α-quartz SiO2(0001) with a geminal silanol surface concentration of 9.7 × 10¹⁴ cm⁻², Si atom (in SiH3; bonded to 3 H, and to O of the surface) of the adsorbed product of the step O-H* + SiH3(NiPr2) → O-SiH3* + HNiPr2, coverage 0.70 × 10¹⁴ cm⁻²
functional: PBEsol ΔSCF on r2SCAN+rVV10 geometries
remark: not checked against measurements; the product may have lower forms
ΔBE(Si 2p3/2) vs. Si bonded to 3 H and N in SiH3(NiPr2)(g): 0.88 eV